{"formula": "the aqueous conversion of [Sr(NH2OH)(OH)(H2O)6]⁺ (dodecahedral, singlet, ligand bound by 1 amine N, protonated at O on N) to [Sr(NH2O)(H2O)6]⁺ (capped octahedral, singlet, ligand bound by 1 O on N)", "case": "balanced by liquid water; ligand, in any protonation state: hydroxylamine", "xc": "LC-ωPBE-D3(BJ)/SMD//B3LYP-D4 with no outer waters", "remark": "not checked against measurements", "standard Gibbs energy change at 25 °C [kJ/mol]": 16.4}
{"formula": "aqueous conversion of [TeO2(H3SiO4)(OH)3]²⁻ (octahedral, singlet, ligand bound by 1 O, protonated at O ×3) to [TeO3(H3SiO4)(OH)]²⁻ (trigonal bipyramidal, singlet, ligand bound by 1 O, protonated at O ×3)", "case": "balanced by liquid water; ligand, in any protonation state: silicate", "xc": "LC-ωPBE-D3(BJ)/SMD//B3LYP-D4 with no outer waters", "remark": "not checked against measurements", "standard Gibbs energy change at 25 °C [kJ/mol]": 9.3}
{"formula": "aqueous conversion of [VO(C6H4O2)(OH)2]⁻ (square pyramidal, singlet, ligand bound by 2 phenolic O) to [VO2(C6H5O2)(OH)]⁻ (tetrahedral, singlet, ligand bound by 1 phenolic O, protonated at phenolic O)", "case": "balanced by liquid water; ligand, in any protonation state: catecholate", "xc": "ωB97M-V/SMD//B3LYP-D4 with 12 explicit outer waters and a learned potential's vibrations", "remark": "not checked against measurements; unsure by about 10 kJ/mol", "standard Gibbs energy change at 25 °C [kJ/mol]": 5.0}
{"formula": "aqueous conversion of [Zn(NO3)3(H2O)3]⁻ (octahedral, singlet, ligand bound by 3 O) to [Zn(NO3)3(H2O)]⁻ (octahedral, singlet, ligand bound by 5 O)", "case": "balanced by liquid water; ligand, in any protonation state: nitrate", "xc": "r2SCAN-D4/SMD//B3LYP-D4 with no outer waters", "remark": "not checked against measurements", "standard Gibbs energy change at 25 °C [kJ/mol]": -1.5}
{"formula": "aqueous conversion of [Fe(C2H8N2)3]³⁺ (octahedral, doublet, ligand bound by 6 amine N) to [Fe(C2H8N2)3]³⁺ (octahedral, sextet, ligand bound by 6 amine N)", "case": "ligand, in any protonation state: ethylenediamine", "xc": "PBE0-D3(BJ)/SMD//B3LYP-D4 with no outer waters", "remark": "not checked against measurements", "standard Gibbs energy change at 25 °C [kJ/mol]": -5.4}
{"formula": "aqueous conversion of [RuO(SO4)(H2O)4] (octahedral, triplet, ligand bound by 1 sulfuryl O) to [RuO(SO4)(H2O)3] (octahedral, triplet, ligand bound by 2 sulfuryl O)", "case": "balanced by liquid water; ligand, in any protonation state: sulfate", "xc": "PBE0-D3(BJ)/SMD//B3LYP-D4 with no outer waters", "remark": "not checked against measurements", "standard Gibbs energy change at 25 °C [kJ/mol]": 10.7}
{"formula": "the aqueous conversion of [Bi(NO3)2(H2O)4]⁺ (distorted dodecahedral, singlet, ligand bound by 4 O) to [Bi(NO3)2(H2O)5]⁺ (dodecahedral, singlet, ligand bound by 3 O)", "case": "balanced by liquid water; ligand, in any protonation state: nitrate", "xc": "PBE0-D3(BJ)/SMD//B3LYP-D4 with no outer waters", "remark": "not checked against measurements", "standard Gibbs energy change at 25 °C [kJ/mol]": 6.1}
{"formula": "aqueous conversion of [Sc(C2HO4)(H2O)5]²⁺ (distorted pentagonal bipyramidal, singlet, ligand bound by 2 carboxyl O, protonated at carboxyl O) to [Sc(C2HO4)(H2O)6]²⁺ (square antiprismatic, singlet, ligand bound by 2 carboxyl O, protonated at carboxyl O)", "case": "balanced by liquid water; ligand, in any protonation state: oxalate", "xc": "r2SCAN-D4/SMD//B3LYP-D4 with no outer waters", "remark": "not checked against measurements", "standard Gibbs energy change at 25 °C [kJ/mol]": 7.8}
{"formula": "aqueous conversion of [Sn(HSO4)(SO4)(OH)(H2O)3] (octahedral, singlet, ligand bound by 2 sulfuryl O, protonated at sulfuryl O) to [Sn(SO4)2(H2O)4] (octahedral, singlet, ligand bound by 2 sulfuryl O)", "case": "balanced by liquid water; ligand, in any protonation state: sulfate", "xc": "ωB97M-V/SMD//B3LYP-D4 with no outer waters", "remark": "not checked against measurements", "standard Gibbs energy change at 25 °C [kJ/mol]": 8.2}
{"formula": "aqueous conversion of [In(C5H8NO2)(H2O)4]²⁺ (octahedral, singlet, ligand bound by 1 amine N and 1 carboxyl O) to [In(C5H9NO2)(OH)(H2O)4]²⁺ (octahedral, singlet, ligand bound by 1 carboxyl O, protonated at amine N)", "case": "balanced by liquid water; ligand, in any protonation state: L-prolinate", "xc": "PBE0-D3(BJ)/SMD//B3LYP-D4 with no outer waters", "remark": "not checked against measurements", "standard Gibbs energy change at 25 °C [kJ/mol]": 2.5}
{"formula": "the aqueous conversion of [Sr(H3SiO4)(OH)(H2O)6] (distorted dodecahedral, singlet, ligand bound by 1 OH, protonated at O ×2 and coordinated O) to [Sr(H2SiO4)(H2O)6] (dodecahedral, singlet, ligand bound by 2 O, protonated at O ×2)", "case": "balanced by liquid water; ligand, in any protonation state: silicate", "xc": "PBE0-D3(BJ)/SMD//B3LYP-D4 with no outer waters", "remark": "not checked against measurements", "standard Gibbs energy change at 25 °C [kJ/mol]": 6.2}
{"formula": "aqueous conversion of [Ba(C2H7O7P2)(H2O)6]⁺ (dodecahedral, singlet, ligand bound by 2 phosphoryl O, protonated at alcohol O and phosphoryl O ×3) to [Ba(C2H7O7P2)(H2O)7]⁺ (capped square antiprismatic, singlet, ligand bound by 1 alcohol OH and 1 phosphoryl O, protonated at coordinated alcohol O and phosphoryl O ×3)", "case": "balanced by liquid water; ligand, in any protonation state: 1-hydroxyethane-1,1-diphosphonate", "xc": "PBE0-D3(BJ)/SMD//B3LYP-D4 with no outer waters", "remark": "not checked against measurements", "standard Gibbs energy change at 25 °C [kJ/mol]": 21.3}